DFT results

tetragonal Sr2PdAuN (space group P4/mmm, no. 123), on the lattice of Sr2PdCuN by DFT (PBEsol) -> mean density of states in a window of roughly ±0.2 eV centred on EF 0.319 states/eV per atom, ħω_p (directional average) 3.156 eV, free-carrier plasma energy in the ab plane 2.553 eV, bare c-axis plasma frequency ωp,c 4.104 eV, mean ρ0 × λ over crystal directions 26.87 10⁻¹⁶ Ω m², bulk resistivity × MFP, basal plane 41.68 10⁻¹⁶ Ω m²
triclinic Ag2InGaSeTe3 (space group P1, no. 1), at 2 GPa by DFT (LDA) -> mean atomic volume 28.4 Å3/atom
tetragonal Y4SiGeS2 (space group I-4m2, no. 119) by rev-vdW-DF2 -> mean atomic volume 23.0 Å3/atom
trigonal MgScTa (space group P3m1, no. 156) by PET-MAD-S 1.6 (machine-learned potential) -> mean atomic volume 21.0 Å3/atom
Au2GeSTe2 (space group P3m1), on the lattice of In2GeSTe2 by hybrid DFT (HSE06) (remark: doubtful: a control may not isolate what it is meant to, or may not be quite as described) -> mean density of states in a window of roughly ±0.2 eV centred on EF 0.474 states/eV per atom
trigonal Cd6S3Se2Te (space group P3m1, no. 156) by hybrid DFT (HSE06) -> theoretical direct gap Eg,dir 0.765 eV, hole eff. mass (directional harmonic avg.) 0.349 m_e
tetragonal Nb2VZn (space group P4/mmm, no. 123) by DFT (r2SCAN) -> mean atomic volume 15.8 Å3/atom
orthorhombic HgMg3Te4 (space group Amm2, no. 38), -2% uniaxial strain along [001] by DFT (r2SCAN) -> a-axis length 4.643 Å, lattice parameter b 9.256 Å, c-axis lattice parameter 12.68 Å, density ρ 4.779 g/cm³, average distance from each atom to its closest neighbor 2.799 Å, shortest center-to-vertex distance in the Hg coordination polyhedron 2.842 Å
B2PAs (space group P-4m2) by DFT (r2SCAN) -> lowest zone-center optical phonon frequency (negative if imaginary) 260.6 cm⁻¹, average high-frequency dielectric constant 9.076, static refractive index n(0) averaged over directions 3.013
monoclinic In2AsAlSb4 (space group Pm, no. 6) by hybrid DFT (HSE06) (remark: doubtful: it includes the strain energy of another functional's geometry) -> ΔEf -0.06 eV per atom
orthorhombic Ta2VB4 (space group Immm, no. 71) by hybrid DFT (HSE06) (remark: without LO-TO splitting) -> maximum zone-center phonon frequency (no LO-TO splitting) 957 cm⁻¹
triclinic BaAu2SiTe3Se (space group P1, no. 1), +1.6% uniaxial strain along [100], other dimensions held by hybrid DFT (HSE06) (remark: without LO-TO splitting) -> maximum zone-center phonon frequency (no LO-TO splitting) 395 cm⁻¹
orthorhombic cadmium stannate, +1.2% biaxial strain in the (100) plane by GW (G0W0@r2SCAN) -> theoretical bandgap 1.66 eV
Ca2LaAl9 (space group R-3m) by hybrid DFT (HSE06) -> theoretical bandgap 0.00 eV
hexagonal YMnPb (space group P6_3/mmc, no. 194), on the lattice of ScMnPb by hybrid DFT (HSE06) -> mean density of states in a window of roughly ±0.2 eV centred on EF 0.561 states/eV per atom, spin polarization near EF -40.52 %, largest single-site spin moment (m_max) 4.467 Bohr magnetons
Hf2SnN MAX phase by DFT (r2SCAN) -> room-temperature resistivity 18.1 μΩ cm
cubic OsGe (space group P2_13, no. 198) by PET-MAD-S 1.6 (machine-learned potential) -> mean atomic volume 14.8 Å3/atom
orthorhombic KTlSeS (space group Ima2, no. 46), +2.25% uniaxial strain along [010] by MS-PBEl -> mean atomic volume 30.5 Å3/atom
trigonal TiV2S4Se2 (space group P-3m1, no. 164) by r2SCAN+rVV10 (remark: without LO-TO splitting) -> maximum zone-center phonon frequency (no LO-TO splitting) 409 cm⁻¹
Pb3Ta2O8 (space group R-3m) by MACE-MPA-0 (machine-learned potential) -> lowest zone-center optical phonon frequency (negative if imaginary) -83.28 cm⁻¹
tetragonal HfTiMnAu (space group P4mm, no. 99) by OFR2 -> mean atomic volume 15.9 Å3/atom
Al6As5Sb (space group C222), at 1 GPa by TASK -> theoretical bandgap 2.15 eV
Ga2AlAs3 (space group I-4m2), -1% biaxial strain in the (001) plane by PET-OMAD-S (machine-learned potential) -> mean atomic volume 22.6 Å3/atom
zinc-blende indium nitride by PET-OMAD-S (machine-learned potential) -> isotropic shear modulus μ (Hill approximation) 51.63 GPa, Hill Young's modulus EH 136.8 GPa, elastic modulus C11 169.7 GPa, elastic modulus C12 110.9 GPa, elastic modulus C44 75.23 GPa, Γ-point frequency of the computational cell's topmost phonon branch 556.8 cm⁻¹
tetragonal LaIr2B2N (space group I4/mmm, no. 139) by DFT (PBEsol) -> mean atomic volume 12.6 Å3/atom
tetragonal La4SnP (space group P4/mmm, no. 123) by DFT (r2SCAN) -> density ρ 5.905 g/cm³, average distance from each atom to its closest neighbor 3.129 Å, a-axis length 5.172 Å, c-axis lattice parameter 7.416 Å, avg. NN distance at the La site (10 neighbors) 3.478 Å
La3Tl2Ga (space group P-3m1) by hybrid DFT (HSE06) -> mean density of states in a window of roughly ±0.4 eV centred on EF 0.531 states/eV per atom
galena (PbS) (space group Fm-3m), +2% biaxial strain in the (111) plane, other dimensions held by DFT (r2SCAN) -> theoretical bandgap 0.70 eV; vs experimental value: unstrained PbS (Fm-3m): band gap = 0.41 eV (bulk)
hexagonal W2P3 (space group P-6m2, no. 187) by HSE12s -> K0 210 GPa
Rb2BaPtO4 (space group I-4m2), on the lattice of K2BaPtO4 by DFT (PBEsol) -> theoretical bandgap 0.00 eV
Sr2Sc2O2S3 (space group C2/m) by DFT (PBEsol) -> ΔEf -2.58 eV per atom
trigonal GaAl2Sb3 (space group P3m1, no. 156), at 6 GPa by DFT (r2SCAN) -> lowest zone-center optical phonon frequency (negative if imaginary) 36.46 cm⁻¹, orientation-averaged phonon thermal conductivity at 300 K 35.60 W/m·K, 300 K lattice thermal conductivity (LTC) transverse to the c axis 36.43 W/m·K, lattice thermal conductivity parallel to c (300 K) 33.94 W/m·K, isotropic average of the lattice thermal conductivity tensor at 300 K in the absence of isotopic disorder 36.55 W/m·K